K2NaFeO3 (potassium sodium iron oxide) (space group Cmme, no. 67), N at the O position (N_O) (next to 1 Fe), 1-in-12 replacement by r²SCAN -> net spin moment of the cell 1 μB, largest spin moment on one atom 3.662 μB